## rhombohedral NaScTiSnO6 in R3, No. 146
RPA@r2SCAN results
energy of mixing from NaScTi2O6 and NaScSn2O6 in the R3 structure: -0.489 meV/atom